DFT results

With MACE-MPA-0 (machine-learned potential), we obtain for TiTaPt2AlCu3 [Pmm2] a shear modulus (Hill average) of 55.40 GPa, a Young's modulus (Hill average) of 150.3 GPa, a Poisson's ratio (Hill average) of 0.356, a longitudinal speed of sound in a polycrystal of 4.558 km/s, a transverse speed of sound in a polycrystal of 2.152 km/s and an elastic Debye temperature of 295.6 K.